yttrium magnesium germanide (YMgGe) [Pnma] by DFT-r2SCAN => Js 0.10 T, spin polarisation P(EF) 1 %
MnNi9Ga2 intermetallic [P4/mmm] by DFT-r2SCAN => Js 0.64 T, spin polarisation P(EF) -29 %
MnNbTe5 [P21/m] by r2SCAN+rVV10 => Js 0.23 T, spin polarisation P(EF) 51 %
V2NiPt6 intermetallic [Fmmm] by DFT-r2SCAN => Js 0.27 T, spin polarisation P(EF) 22 %
calcium ferrite-type NaRh2O4 by DFT-r2SCAN => Js 0.16 T, spin polarisation P(EF) -44 %
lead ytterbium aluminum fluoride (PbYb2AlF9) [P-1] by DFT-r2SCAN => Js 0.041 T, spin polarisation P(EF) -66 %
Ta2Cr2CoNi [Amm2] by DFT-r2SCAN => Js 0.29 T, spin polarisation P(EF) -18 %
LaSc4Mg5 intermetallic [P4/mmm] by DFT-r2SCAN => Js 0.001 T, spin polarisation P(EF) -4 %
vanadium nickel silicide (V2Ni3Si) [P63/mmc] by DFT-r2SCAN => Js 0.64 T, spin polarisation P(EF) 2 %
Ni3Rh3Pt intermetallic [R-3] by DFT-r2SCAN => Js 0.68 T, spin polarisation P(EF) -32 %
La2MgAl2 intermetallic [Cmmm] by DFT-r2SCAN => Js 0.026 T, spin polarisation P(EF) -19 %
KFe4(PO4)3 [P21/c] by r2SCAN+U => Js 0.36 T
MnNiSn intermetallic [F-43m] by DFT-r2SCAN => Js 0.85 T, spin polarisation P(EF) -17 %
Ni3CrSe2S2 [Cmm2] by DFT-r2SCAN => Js 0.14 T, spin polarisation P(EF) -70 %
Gd2Zn(SO4)2(TeO3)2 [P-1] by DFT-r2SCAN => Js 0.56 T
Pd5Ag intermetallic [Cmmm] by DFT-r2SCAN => Js 0.12 T, spin polarisation P(EF) -21 %
K2CeCrSe4 [P2/m] by r2SCAN+rVV10 => Js 0.21 T, spin polarisation P(EF) 100 %
Fe5O4F8 [Cmmm] by r2SCAN+U => Js 0.24 T
rubidium europium bismuth antimonide (Rb2Eu2BiSb) [P4mm] by r2SCAN+rVV10 => Js 0.62 T
potassium neptunium tantalum oxide (K4NpTa3O12) [Im-3m] by DFT-r2SCAN => Js 0.087 T
La5Sn3I [P63/mcm] by DFT-r2SCAN => Js 0.078 T, spin polarisation P(EF) 91 %
rubidium calcium plutonium oxide (Rb3Ca2PuO6) [C2/m] by r2SCAN+U => Js 0.17 T
Zr2FeIr intermetallic [P4/mmm] by DFT-r2SCAN => Js 0.16 T, spin polarisation P(EF) 51 %
MoFe3 intermetallic [Pm-3n] by DFT-r2SCAN => Js 1.35 T, spin polarisation P(EF) -61 %
europium chromium fluoride (EuCrF6) [Fm-3m] by r2SCAN+U => Js 0.74 T
gadolinium zirconium fluoride (GdZr2F11) [Ibam] by DFT-r2SCAN => Js 0.39 T
lanthanum cobalt fluoride (La2CoF8) [C2/m] by r2SCAN+U => Js 0.21 T
sodium uranium chloride (NaUCl4) [C2/m] by r2SCAN+rVV10 => Js 0.21 T
manganese cobalt silicide (MnCoSi) [P-62m] by DFT-r2SCAN => Js 1.39 T, spin polarisation P(EF) -70 %
MnTeS [P2/m] by r2SCAN+rVV10 => Js 0.56 T, spin polarisation P(EF) 65 %
barium zirconium ruthenium oxide (Ba2ZrRuO6) [Fm-3m] by DFT-r2SCAN => Js 0.17 T, spin polarisation P(EF) -100 %
TlMnVF6 [C2] by r2SCAN+U => Js 0.53 T